DFT results

At the ωB97X-D3(BJ) level, gaseous GeOBr⁻ (singlet, anion of: bromooxogermanium) shows a distance between the germanium and oxygen atoms of 1.656 Å, a distance between the germanium and bromine atoms of 2.610 Å and an angle subtended at Ge by Br and O of 107 degrees.
According to B3LYP-D4/C-PCM, the second intermediate in the aqueous cleavage of the Ge-O bond of GeF3-OSiH3 (a cluster model of SiGe's oxide) by HF2⁻ (3 further explicit waters, etchant at 1 mol/L, associative path; at this point: adduct) has a distance between the central Ge and the leaving O of 1.885 Å.
At the B3LYP-D4/C-PCM level, the first transition state in the aqueous cleavage of the Ge-O bond of Ge(OH)2F-OSiH3 (a cluster model of SiGe's oxide) by OH⁻ (3 further explicit waters, etchant at 1 mol/L, associative path; at this point: Ge-O forms and 2 H transfers) shows a distance between the central Ge and the leaving O of 1.787 Å, an imaginary-mode frequency ν_i (magnitude) of 897 cm^-1, a bond-forming Ge–O distance of 2.109 Å and a forming bond–leaving group bond angle of 87 degrees.
According to B3LYP-D4/C-PCM, the third intermediate in the aqueous cleavage of the Ge-O bond of Ge(OH)F2-OGe(OH)3 (a cluster model of GeO2) by OH⁻ (3 further explicit waters, etchant at 1 mol/L, associative path; at this point: adduct) has a distance between the central Ge and the leaving O of 1.791 Å.
According to B3LYP-D4/C-PCM, the 2nd intermediate in Ge-O cleavage with HF2⁻(aq) as the etching species and the GeCl(OH)2-OGeH3 cluster standing in for GeO2 (3 further explicit waters, etchant at 1 mol/L, associative path; at this point: adduct) has a distance between the central Ge and the leaving O of 1.996 Å, an internuclear separation R(Ge–F) of the new bond of 1.834 Å and an angle between the newly formed bond and the leaving-group bond of 177 degrees.
According to ωB97X-D3(BJ), gaseous GeOBr2⁻ (doublet, anion of: dibromooxogermanium) has a distance between the germanium and oxygen atoms of 1.668 Å, a Ge–Br distance (center to ligand) of 2.437 Å, a θ(Br–Ge–Br) of 101 degrees and an angle subtended at Ge by Br and O of 114 degrees.
At the B3LYP-D4/C-PCM level, the first intermediate in the aqueous cleavage of the Ge-O bond of Ge(OH)F2-OGe(OH)3 (a cluster model of GeO2) by HF with H3O⁺ (3 further explicit waters, etchant at 1 mol/L, its parts already together, associative path; at this point: adduct) shows a distance between the central Ge and the leaving O of 1.812 Å.
At the B3LYP-D4/C-PCM level, the first transition state in the aqueous cleavage of the Ge-O bond of Ge(OH)3-OSiH3 (a cluster model of SiGe's oxide) by Cl⁻ (3 further explicit waters, etchant at 1 mol/L, associative path; at this point: Ge-Cl forms) shows a distance between the central Ge and the leaving O of 1.818 Å, an imaginary-mode frequency ν_i (magnitude) of 76 cm^-1, a bond-forming Ge–Cl distance of 2.776 Å and a forming bond–leaving group bond angle of 172 degrees.
At the B3LYP-D4/C-PCM level, the second transition state in the aqueous cleavage of the Ge-O bond of Ge(OH)3-OSiH3 (a cluster model of SiGe's oxide) by H3PO4 (3 further explicit waters, etchant at 1 mol/L, associative path; at this point: H transfer) shows a distance between the central Ge and the leaving O of 1.960 Å and an imaginary-mode frequency ν_i (magnitude) of 549 cm^-1.
According to B3LYP-D4/C-PCM, the first activated complex in the rupture of the Ge-O bond of the GeO2 model cluster Ge(OH)2F-OGe(OH)3 by the combined action of HF and H3O⁺ in aqueous medium (3 further explicit waters, etchant at 1 mol/L, its parts already together, associative path; at this point: Ge-F forms) has a distance between the central Ge and the leaving O of 1.751 Å, an imaginary-mode frequency ν_i (magnitude) of 78 cm^-1, a bond-forming Ge–F distance of 2.677 Å and a forming bond–leaving group bond angle of 83 degrees.
According to B3LYP-D4/C-PCM, transition state 1 in the aqueous-phase Ge–O scission of the GeO2 model cluster Ge(OH)3-OGe(OH)3 by HBr (3 further explicit waters, etchant at 1 mol/L, its parts already together, associative path; at this point: Ge-Br forms) has a distance between the central Ge and the leaving O of 1.806 Å, an imaginary-mode frequency ν_i (magnitude) of 42 cm^-1, a bond-forming Ge–Br distance of 3.056 Å and a forming bond–leaving group bond angle of 179 degrees.
At the B3LYP-D4/C-PCM level, the third intermediate in the aqueous cleavage of the Ge-O bond of GeF3-OSiH3 (a cluster model of SiGe's oxide) by F⁻ (3 further explicit waters, etchant at 1 mol/L, associative path; at this point: adduct) shows a distance between the central Ge and the leaving O of 2.032 Å.
At the B3LYP-D4/C-PCM level, the second intermediate in the aqueous cleavage of the Ge-O bond of GeF3-OGe(OH)3 (a cluster model of GeO2) by H2O2 (keeping its O-O bond) (3 further explicit waters, etchant at 1 mol/L, associative path; at this point: adduct) shows a distance between the central Ge and the leaving O of 1.773 Å.
According to B3LYP-D4/C-PCM, the fifth transition state in the aqueous cleavage of the Ge-O bond of Ge(OH)2F-OSiH3 (a cluster model of SiGe's oxide) by HF with H3O⁺ (3 further explicit waters, etchant at 1 mol/L, its parts already together, associative path; at this point: H transfer) has a distance between the central Ge and the leaving O of 1.948 Å and an imaginary-mode frequency ν_i (magnitude) of 330 cm^-1.
At the B3LYP-D4/C-PCM level, the first intermediate in the aqueous cleavage of the Ge-O bond of Ge(OH)2F-OSiH3 (a cluster model of SiGe's oxide) by H2O2 (keeping its O-O bond) (3 further explicit waters, etchant at 1 mol/L, associative path; at this point: adduct) shows a distance between the central Ge and the leaving O of 1.790 Å.
According to B3LYP-D4/C-PCM, the 2nd intermediate of Ge-O scission in GeO2 wet etching (etchant HCl, water solvent, cluster model GeF3-OGe(OH)3) (3 further explicit waters, etchant at 1 mol/L, its parts already together, associative path; at this point: adduct) has a distance between the central Ge and the leaving O of 1.895 Å, an internuclear separation R(Ge–Cl) of the new bond of 2.251 Å and an angle between the newly formed bond and the leaving-group bond of 94 degrees.
At the B3LYP-D4/C-PCM level, the second transition state in the aqueous cleavage of the Ge-O bond of GeF3-OSiH3 (a cluster model of SiGe's oxide) by water (3 further explicit waters, in pure water, associative path; at this point: Ge-O forms) shows a distance between the central Ge and the leaving O of 1.766 Å, an imaginary-mode frequency ν_i (magnitude) of 62 cm^-1, a bond-forming Ge–O distance of 3.078 Å and a forming bond–leaving group bond angle of 179 degrees.
According to B3LYP-D4/C-PCM, the first intermediate in the aqueous cleavage of the Ge-O bond of Ge(OH)3-OSi(OH)3 (a cluster model of SiGe's oxide) by acid hydrolysis with H3O⁺ (3 further explicit waters, etchant at 1 mol/L, associative path; at this point: adduct) has a distance between the central Ge and the leaving O of 1.783 Å.
According to B3LYP-D4/C-PCM, Ge(GeH3)3-OH (solvent: water) (before any attack on the bond shown by the dash) has a distance between the central Ge and the leaving O of 1.853 Å.
According to B3LYP-D4/C-PCM, the third transition state (TS3) in the mechanism by which HF breaks the Ge–O bond of Ge(OH)3-OGeH3 (a cluster representing GeO2) in water (3 further explicit waters, etchant at 1 mol/L, associative path; at this point: Ge-O breaks) has a distance between the central Ge and the leaving O of 2.800 Å and an imaginary-mode frequency ν_i (magnitude) of 42 cm^-1.
At the B3LYP-D4/C-PCM level, the first transition state in the aqueous cleavage of the Ge-O bond of Ge(OH)3-OH by HF2⁻ (3 further explicit waters, etchant at 1 mol/L, associative path; at this point: Ge-F forms) shows a distance between the central Ge and the leaving O of 1.780 Å, an imaginary-mode frequency ν_i (magnitude) of 93 cm^-1, a bond-forming Ge–F distance of 2.398 Å and a forming bond–leaving group bond angle of 80 degrees.
At the B3LYP-D4/C-PCM level, the 2nd intermediate of Ge-O scission in GeO2 wet etching (etchant H3PO4, water solvent, cluster model Ge(OH)3-OGeH3) (3 further explicit waters, etchant at 1 mol/L, associative path; at this point: adduct) shows a distance between the central Ge and the leaving O of 2.032 Å.